Simulation summary

Formula; Symmetry; System; Functional; Remark; Result
NbP; No. 109; isolated 1.09 nm thick (112) slab, 10 atomic planes, asymmetric terminations, Nb-terminated upper surface with an ordered array of 3.4 Cl adatoms per nm², 300 K, current parallel to [1-10], site-projected within atomic spheres; DFT-r2SCAN; "magnetic here, unlike the bulk, perhaps spuriously; functionals differ widely on its moments"; "fraction of the ballistic conductance carried by the adsorbed Cl atoms 0.9 %; layer-resolved ballistic conductance fraction (layer 1 from the top, Nb plane) 27.1 %; layer-resolved ballistic conductance fraction (layer 2 from the top, P plane) 1.8 %; layer-resolved ballistic conductance fraction (layer 3 from the top, Nb plane) 12.7 %; layer-resolved ballistic conductance fraction (layer 4 from the top, P plane) 0.8 %; layer-resolved ballistic conductance fraction (layer 5 from the top, Nb plane) 10.8 %"
Co; No. 194; isolated 3.96 nm thick (0001) slab, 20-layer slab at 300 K, current in the [11-20] direction, from site projections within atomic spheres; DFT-PBEsol; -; "fraction of the ballistic conductance carried by layer 1 from the top 5.6 %; fraction of the ballistic conductance carried by layer 2 from the top 4.3 %; fraction of the ballistic conductance carried by layer 3 from the top 5.5 %; fraction of the ballistic conductance carried by layer 4 from the top 4.7 %; fraction of the ballistic conductance carried by layer 5 from the top 5.0 %; fraction of the ballistic conductance carried by layer 6 from the top 4.8 %"
CoSi; No. 198; isolated 1.75 nm thick (100) slab, thickness: 32 atomic layers, both terminations: Co/Si, cut 0.87 Å above the next Co/Si layer, top-face adsorbate: F (ordered, 5.2 atoms/nm²), T: 300 K, current: in-plane <100> axis of higher conductance, projection: atomic spheres; DFT-r2SCAN; "magnetic here, unlike the bulk, perhaps spuriously; functionals differ widely on its moments"; "layer-resolved ballistic conductance fraction (layer 12 from the top, Co plane) 4.2 %; layer-resolved ballistic conductance fraction (layer 13 from the top, Co plane) 2.9 %; layer-resolved ballistic conductance fraction (layer 14 from the top, Si plane) 0.2 %; layer-resolved ballistic conductance fraction (layer 15 from the top, Si plane) 0.2 %; layer-resolved ballistic conductance fraction (layer 16 from the top, Co plane) 3.4 %; layer-resolved ballistic conductance fraction (layer 17 from the top, Co plane) 2.9 %"